Calculated properties

When Hf2TiS6 (#164) ((0001) biaxial strain, ε = -2%) is calculated with rVV10 (remark: without LO-TO splitting), the highest zone-center phonon frequency is 346 cm⁻¹.

When Ce2Rh (#166) is calculated with DFT-PBEsol, the formation energy is -0.4 eV per atom.